Q: What does PET-OMat-S (machine-learned potential) give for Cu2AgZn (space group P4/mmm)?
A: The shear modulus (Hill average) is 26.80 GPa, the Young's modulus (Hill average) is 74.44 GPa, the elastic constant C11 is 143.1 GPa, the elastic constant C12 is 86.65 GPa, the elastic constant C13 is 108.4 GPa and the elastic constant C33 is 113.1 GPa.

Q: What does PET-MAD-S 1.6+D3(BJ) (machine-learned potential) give for ordered GaAs0.2Sb0.8 (space group Cm)?
A: The shear modulus (Hill average) is 32.66 GPa, the Young's modulus (Hill average) is 81.54 GPa, the Poisson's ratio (Hill average) is 0.248, the Vickers hardness (empirical estimate) is 4.931 GPa, the longitudinal speed of sound in a polycrystal is 4.185 km/s and the transverse speed of sound in a polycrystal is 2.421 km/s.

Task: estimate the PET-OMAD-S+D3(BJ) (machine-learned potential) result for ordered GaP0.2As0.8 (space group I-4m2).
Answer: shear modulus (Hill average) 38.85 GPa, Young's modulus (Hill average) 98.99 GPa, elastic constant C11 134.0 GPa, elastic constant C12 29.67 GPa, elastic constant C13 55.76 GPa and elastic constant C33 106.4 GPa

Task: estimate the MACE-MPA-0 (machine-learned potential) result for NiZnGe (space group P4/nmm).
Answer: shear modulus (Hill average) 27.46 GPa, Young's modulus (Hill average) 74.87 GPa, elastic constant C11 137.9 GPa, elastic constant C12 40.64 GPa, elastic constant C13 79.05 GPa and elastic constant C33 176.4 GPa

Task: estimate the r²SCAN result for NaSeO4 (space group P-1).
Answer: shear modulus (Hill average) 16.08 GPa, Young's modulus (Hill average) 41.41 GPa, Poisson's ratio (Hill average) 0.288, longitudinal speed of sound in a polycrystal 4.073 km/s and transverse speed of sound in a polycrystal 2.224 km/s

Q: What does PET-OMAD-S (machine-learned potential) give for Cs2MgI3Cl (space group Immm)?
A: The shear modulus (Hill average) is 6.97 GPa, the Young's modulus (Hill average) is 18.09 GPa, the highest zone-centre vibration of the computed cell is 211.4 cm⁻¹, the energy of mixing from Cs2MgCl4 and Cs2MgI4 in the I4/mmm structure is 0.769 meV/atom, the Poisson's ratio (Hill average) is 0.298 and the longitudinal speed of sound in a polycrystal is 2.403 km/s.

Task: estimate the SevenNet-l3i5+D3(BJ) (machine-learned potential) result for ScAl2CNO (space group R-3m).
Answer: shear modulus (Hill average) 113.3 GPa, Young's modulus (Hill average) 280.7 GPa, elastic constant C11 331.4 GPa, elastic constant C12 110.4 GPa, elastic constant C13 102.0 GPa and elastic constant C33 324.5 GPa

Task: estimate the MACE-MPA-0 (machine-learned potential) result for Sb6WO12 (space group R-3).
Answer: shear modulus (Hill average) 12.13 GPa, Young's modulus (Hill average) 29.91 GPa, elastic constant C11 23.04 GPa, elastic constant C12 7.76 GPa, elastic constant C13 10.34 GPa and elastic constant C33 97.05 GPa

Q: What does MACE-MPA-0 (machine-learned potential) give for CdIn4P4Se (space group R3m)?
A: The shear modulus (Hill average) is 23.68 GPa, the Young's modulus (Hill average) is 62.93 GPa, the elastic constant C11 is 100.3 GPa, the elastic constant C12 is 44.05 GPa, the elastic constant C13 is 38.08 GPa and the elastic constant C33 is 110.0 GPa.

Task: estimate the PET-OMat-S (machine-learned potential) result for CsRbAsBr5 (space group Imm2).
Answer: shear modulus (Hill average) 4.25 GPa, Young's modulus (Hill average) 10.85 GPa, highest zone-centre vibration of the computed cell 260.9 cm⁻¹, energy of mixing from Cs2AsBr5 and Rb2AsBr5 in the I4mm structure 2.088 meV/atom, Poisson's ratio (Hill average) 0.276 and longitudinal speed of sound in a polycrystal 1.987 km/s

Q: What does PET-OMat-S (machine-learned potential) give for Ca2InSn (space group P4/mmm)?
A: The shear modulus (Hill average) is 28.02 GPa, the Young's modulus (Hill average) is 66.13 GPa, the elastic constant C11 is 61.73 GPa, the elastic constant C12 is 11.92 GPa, the elastic constant C13 is 22.15 GPa and the elastic constant C33 is 79.79 GPa.

Q: What does PET-OMat-S (machine-learned potential) give for Zr2NbNi2 (space group Immm)?
A: The shear modulus (Hill average) is 25.12 GPa, the Young's modulus (Hill average) is 70.95 GPa, the Poisson's ratio (Hill average) is 0.412, the longitudinal speed of sound in a polycrystal is 4.742 km/s, the transverse speed of sound in a polycrystal is 1.833 km/s and the elastic Debye temperature is 238.6 K.

Task: estimate the SevenNet-0 (machine-learned potential) result for NiPdIn4 (space group P4/mmm).
Answer: shear modulus (Hill average) 14.50 GPa, Young's modulus (Hill average) 40.82 GPa, elastic constant C11 92.74 GPa, elastic constant C12 61.47 GPa, elastic constant C13 65.43 GPa and elastic constant C33 97.26 GPa

Q: What does Stillinger-Weber (force field) give for Cd3Hg2Se2Te3 (space group R3m)?
A: The shear modulus (Hill average) is 20.37 GPa, the Young's modulus (Hill average) is 53.30 GPa, the elastic constant C11 is 75.49 GPa, the elastic constant C12 is 32.40 GPa, the elastic constant C13 is 30.45 GPa and the elastic constant C33 is 79.72 GPa.

Q: What does GGA-PBEsol give for HgZnSSe (space group R3m)?
A: The shear modulus (Hill average) is 21.24 GPa, the Young's modulus (Hill average) is 57.22 GPa, the elastic constant C11 is 94.11 GPa, the elastic constant C12 is 46.70 GPa and the elastic constant C13 is 43.12 GPa.

Task: estimate the vdW-DF3-opt2 result for Ca2AuO2Br (space group R-3m).
Answer: shear modulus (Hill average) 22.32 GPa, Young's modulus (Hill average) 59.84 GPa, elastic constant C11 99.43 GPa, elastic constant C12 49.97 GPa and elastic constant C13 37.76 GPa